Calculated properties

formula	symmetry	method	volume [Å³ per atom]
NaBiSe<sub>2</sub>	#166	r²SCAN	26.8
In4NP2As	Pmm2	GFN1-xTB (tight binding)	24.1
ordered AgCuAl<sub>2.5</sub>In<sub>1.5</sub>	#42	r²SCAN	19.0
Zr8AlGa	P4/m	PBEsol	20.7